{"formula": "Pd5NiGe4", "sg": "Pm", "case": "+0.75% uniaxial strain along [100]", "xc": "HSE06 hybrid DFT", "volume [Å³/atom]": 15.4}
{"formula": "BaSrTaNbO6", "sg": "F-43m", "xc": "DFT (PBEsol)", "energy of formation [eV/atom]": -2.96}
{"formula": "MgGaB4", "sg": "P6/mmm, #191", "xc": "r2SCAN meta-GGA", "volume [Å³/atom]": 9.3}
{"formula": "Pt3Au7", "sg": "Amm2, #38", "xc": "MN15-L", "calculated band gap [eV]": 0.00}